Computed values

Formula, Symmetry, Functional, Result
Rb2KIrF6, C2/m, r²SCAN, hole mass (along b) 29 m_e; hole mass (at 2° from a) 36 m_e; hole mass (at 2° from the normal to the ab plane) 47 m_e
TlCo2CrCl8, R-3, r2SCAN+U+rVV10, hole mass (in the ab plane) 5.2 m_e; hole mass (along c) 20 m_e